PET-OMAD-S (machine-learned potential) predicts that AgPtPd2 in P4/mmm, tetragonal has a formation energy from the elements of 0.00 eV per atom.
DFT (PBEsol) predicts that LaAg3Al2 in P6/mmm, hexagonal has a formation energy from the elements of -0.30 eV per atom.
DFT (PBEsol) gives Ba2Mg3Ge in R-3m a formation energy from the elements of -0.24 eV per atom.
hybrid DFT (HSE06) gives RuPt2 in P-3m1, trigonal (remark: doubtful: it includes the strain energy of another functional's geometry) a formation energy from the elements of 0.04 eV per atom.
MACE-MPA-0 (machine-learned potential) predicts that In2ZnGeN4 in Pm, monoclinic has a formation energy from the elements of -0.01 eV per atom.
WC predicts that Cd2PbZnSe4 in I-42m, tetragonal has a formation energy from the elements of -0.48 eV per atom.
PET-OMat-S+D3(BJ) (machine-learned potential) gives Zn3ZrTi2N6 in P31m, trigonal a formation energy from the elements of -0.96 eV per atom.
DFT (r2SCAN) predicts that SnPbGe7Si in Cm, monoclinic has a formation energy from the elements of 0.09 eV per atom.
DFT-LDA predicts that Pb2AlTaO6 in Fm-3m, cubic (remark: doubtful: it includes the strain energy of another functional's geometry) has a formation energy from the elements of -2.74 eV per atom.
SCAN gives CsZnP in P63/mmc a formation energy from the elements of -0.50 eV per atom.
hybrid DFT (HSE06) gives W3HfSe4Te4 in Pmm2, orthorhombic (remark: doubtful: it includes the strain energy of another functional's geometry) a formation energy from the elements of -0.49 eV per atom.
MS2 predicts that BeZn2CdSeTe3 in Pm, monoclinic (remark: doubtful: it includes the strain energy of another functional's geometry) has a formation energy from the elements of -0.45 eV per atom.
r2SCAN+D3(BJ)-ATM predicts that MgHg2Zn3Se6 in P3m1, trigonal has a formation energy from the elements of -0.71 eV per atom.
DFT (PBEsol) gives TaCuRhZn in I-4m2, tetragonal a formation energy from the elements of -0.20 eV per atom.
DFT (r2SCAN) predicts that Al2LaCu in F-43m, cubic has a formation energy from the elements of -0.19 eV per atom.
mBEEF predicts that CoCuSn4 in P4/mmm, tetragonal has a formation energy from the elements of -0.06 eV per atom.